ThCu2As2 (P-3m1) by PBEsol (remark: doubtful: the cell is unstable against strain in DFT) → elastic constant C11 192.6 GPa, elastic constant C12 66.89 GPa, elastic constant C13 70.61 GPa, elastic constant C33 188.8 GPa, elastic constant C44 -26.91 GPa
Pt2PdNi3 (P3m1) by SevenNet-l3i5 (machine-learned potential) → elastic constant C11 228.5 GPa, elastic constant C12 224.9 GPa, elastic constant C13 107.6 GPa, elastic constant C33 235.0 GPa, elastic constant C44 -300.0 GPa
Mn3FeNi2 (P4/mmm) by MEAM (force field) → elastic constant C11 117.8 GPa, elastic constant C12 194.9 GPa, elastic constant C13 140.8 GPa, elastic constant C33 193.5 GPa, elastic constant C44 94.70 GPa
HfCo2NiGe2 (P-4m2) by MACE-MPA-0 (machine-learned potential) → elastic constant C11 161.7 GPa, elastic constant C12 144.9 GPa, elastic constant C13 106.8 GPa, elastic constant C33 259.4 GPa, elastic constant C44 -87.72 GPa